Calculated properties

Formula	System	Theory	Ta–N(leaving group) distance [Å]	Unsigned wavenumber of the imaginary mode [cm⁻¹]	Internuclear distance of the nascent Ta–F bond [Å]	Angle between the incoming and leaving groups at the reaction center [°]
second transition state in the aqueous cleavage of the Ta-N bond of TaO(OH)2-NHTaO(OH)2 (a cluster model of the oxidised surface of a nitride of Ta) by HF2⁻	3 further explicit waters, etchant at 1 mol/L, a path on which the metal first binds the new group; at this point: Ta-F forms and H transfer	B3LYP-D4/C-PCM	2.199	104	3.225	91